Calculated properties

Crystal  Space group  Method  Remark  Top optical phonon [cm-1]
cubic C1 Mn3 Zn1  No. 221  r2SCAN  without LO-TO splitting  661
MgHgO2  C2/c  r2SCAN  without LO-TO splitting  639
monoclinic Ba1 Ge1 O5 Ti1  No. 15  r2SCAN  has imaginary modes; without LO-TO splitting  841
orthorhombic Nd2 O4 Se1 Si1  No. 57  r2SCAN  without LO-TO splitting  960